Simulation summary

At the r²SCAN+rVV10 level, Li₃Pb₂USe₆ (lithium lead uranium selenide) [C2/m] shows a sizes of spin moments (with spin-orbit coupling, U) of 1.23 μB. At the r²SCAN+U level, Ra₂GdCu₂CoO₇ [Pmmm] shows a sizes of spin moments (with spin-orbit coupling, Gd) of 6.86 μB, a sizes of spin moments (with spin-orbit coupling, Cu) of 0.58 μB and a sizes of spin moments (with spin-orbit coupling, Co) of 1.69 μB. At the r2SCAN level, MgHfCoRh [P4mm] shows a sizes of spin moments (with spin-orbit coupling, Co) of 1.11 μB. According to r2SCAN, the Ta-Mo-Co compound Ta₂MoCo [Fm3̄m] has a sizes of spin moments (with spin-orbit coupling, Co) of 1.41 μB and a net spin moment (with spin-orbit coupling) of 1.05 μB per formula unit. According to r²SCAN+rVV10, V₂MoTe₆ (vanadium molybdenum telluride) [C2/m] has a sizes of spin moments (with spin-orbit coupling, V) of 1.47 μB and a sizes of spin moments (with spin-orbit coupling, Mo) of 1.29 μB. At the r2SCAN level, the Zr-Fe-Bi compound Zr₅Fe₂Bi [I4/mcm] shows a sizes of spin moments (with spin-orbit coupling, Fe) of 2.28 μB. At the r2SCAN level, PtRhF₆ (platinum rhodium fluoride) [C2] shows a sizes of spin moments (with spin-orbit coupling, Pt) of 0.49 μB. At the r²SCAN+U level, CrTaNbO₆ (chromium tantalum niobium oxide) [P4₂nm] shows a sizes of spin moments (with spin-orbit coupling, Cr) of 2.51 μB and a sizes of spin moments (with spin-orbit coupling, Nb) of 0.37 μB. According to r2SCAN, Pu3O5N [C2/c] has a sizes of spin moments (with spin-orbit coupling, N) of 0.36 μB and a net spin moment (with spin-orbit coupling) of 10.58 μB per formula unit. According to r2SCAN, CsRbNpO₄ (cesium rubidium neptunium oxide) [I4mm] has a sizes of spin moments (with spin-orbit coupling, Np) of 0.88 μB. At the r²SCAN+U+rVV10 level, SrCoI₄ (strontium cobalt iodide) [I4₁/amd] shows a sizes of spin moments (with spin-orbit coupling, Co) of 2.57 μB. At the r²SCAN+U level, Sr₂MnCrCmO₇ [I4mm] shows a sizes of spin moments (with spin-orbit coupling, Mn) of 2.85 μB, a sizes of spin moments (with spin-orbit coupling, Cr) of 2.16 μB, a sizes of spin moments (with spin-orbit coupling, Cm) of 6.46 μB and a net spin moment (with spin-orbit coupling) of 7.39 μB per formula unit. At the r²SCAN+rVV10 level, RbLiNpTe₃ (rubidium lithium neptunium telluride) [Cmcm] shows a sizes of spin moments (with spin-orbit coupling, Np) of 3.13 μB. According to r2SCAN, Na3Pd3IrO8 [C2/m] has a sizes of spin moments (with spin-orbit coupling, Ir) of 0.66 μB. According to r²SCAN+rVV10, CsCu₂SnCl₈ (cesium copper tin chloride) [P1̄] has a sizes of spin moments (with spin-orbit coupling, Cu) of 0.33 μB. According to r²SCAN+rVV10, CsTl₂NpBr₈ (cesium thallium neptunium bromide) [P2/m] has a sizes of spin moments (with spin-orbit coupling, Np) of 2.74 μB. At the r2SCAN level, CoRhSn4 [C2/c] shows a sizes of spin moments (with spin-orbit coupling, Co) of 0.62 μB. According to r2SCAN, the Co-Ni-Pt compound Co₃Ni₂Pt₃ [Immm] has a sizes of spin moments (with spin-orbit coupling, Co) of 2.12 μB, a sizes of spin moments (with spin-orbit coupling, Ni) of 0.88 μB, a sizes of spin moments (with spin-orbit coupling, Pt) of 0.37 μB and a net spin moment (with spin-orbit coupling) of 8.66 μB per formula unit. According to r²SCAN+rVV10, K₂NpGeTe₄ [P2/m] has a sizes of spin moments (with spin-orbit coupling, Np) of 3.11 μB. According to r2SCAN, Na₄Cd₃PuO₈ (sodium cadmium plutonium oxide) [R3̄m] has a sizes of spin moments (with spin-orbit coupling, Pu) of 1.90 μB and a net spin moment (with spin-orbit coupling) of 1.79 μB per formula unit. At the r2SCAN level, the Mn-Au-Zn compound MnAu₂Zn [P4/mmm] shows a sizes of spin moments (with spin-orbit coupling, Mn) of 4.15 μB. At the r²SCAN+rVV10 level, FeTaSe₄ (iron tantalum selenide) [Pmn2₁] shows a sizes of spin moments (with spin-orbit coupling, Fe) of 1.42 μB. At the r²SCAN+rVV10 level, RbCmSiS4 [Pnma] shows a sizes of spin moments (with spin-orbit coupling, Cm) of 6.55 μB. At the r²SCAN+U level, CeAl2CmO6 [Imm2] shows a sizes of spin moments (with spin-orbit coupling, Ce) of 0.93 μB, a sizes of spin moments (with spin-orbit coupling, Cm) of 6.28 μB and a net spin moment (with spin-orbit coupling) of 5.84 μB per formula unit.